Simulation summary

Cd5STe2Se2 in Cm, no. 8 by r2SCAN => calculated VBM–CBM gap 0.00 eV
NaCsPH(11-20) surface in P3m1, no. 156, 5.1 Å film by HISS => calculated VBM–CBM gap 1.16 eV
MgSc2Au4In in R-3m, (11-20) surface, 4.7 Å film by PBEsol => calculated VBM–CBM gap 0.00 eV
yttrium disilicide, (110) slab, about 8 Å thick, with Sc for the outermost Y by HISS+SOC => calculated VBM–CBM gap 0.00 eV
Y5PdTe4 in I4/m, (110) surface, 13.4 Å film by HSE06 => calculated VBM–CBM gap 0.00 eV
Nb2Co2Cu intermetallic in P4/mbm, no. 127 by HSEsol => calculated VBM–CBM gap 0.00 eV
Sc3Pd2Zn intermetallic, (110) slab, about 9 Å thick, with Au for the outermost Pd by r2SCAN => calculated VBM–CBM gap 0.00 eV
Pd8AuIn2 intermetallic in Immm, no. 71, (010)-oriented surface, 10.6 Å film by HSE06 => calculated VBM–CBM gap 0.00 eV
Rb2HOBr(010) surface in P2_1/m, no. 11, 8.8 Å film by r2SCAN+rVV10 => calculated VBM–CBM gap 3.88 eV
Au2Al intermetallic in Cmc2_1, no. 36, (010)-oriented surface, 13.3 Å film by PBEsol => calculated VBM–CBM gap 0.00 eV; vs observed: bulk Au2Al (phase not stated): band gap 0 eV (metallic, no gap)
YCo2Ir3 intermetallic in Cmmm, no. 65 by r2SCAN => calculated VBM–CBM gap 0.00 eV
nickel niobium oxide (NiNbO4) in C2/m, no. 12, (100)-oriented surface, 11.4 Å film by HSE03 => calculated VBM–CBM gap 0.00 eV
AuAg in Pmma, (001) surface, 5.0 Å film by HSE06 => calculated VBM–CBM gap 0.00 eV
InSbTe3 in P2/m, no. 10 by HSE06 => calculated VBM–CBM gap 0.00 eV
titanium aluminum carbide (Ti2AlC) in R3m, no. 160, (11-20)-oriented surface, 7.6 Å film by HSE06 => calculated VBM–CBM gap 0.00 eV; vs observed: bulk Ti2AlC (MAX phase): band gap 0 eV (metallic, no gap)
Nb2Ru in P-3m1, (11-20) surface, 9.0 Å film by MS-PBEl => calculated VBM–CBM gap 0.00 eV